1. Np2CeNa3N6 in No. 12: DFT (r2SCAN) dNN(Np–N) 2.04 Å, dNN(Ce–N) 2.27 Å, dNN(Na–N) 2.51 Å
2. Rh9FeCr2 in No. 123: DFT (r2SCAN) dNN(Cr–Rh) 2.67 Å, dNN(Fe–Rh) 2.67 Å, shortest Rh–Rh bond length 2.67 Å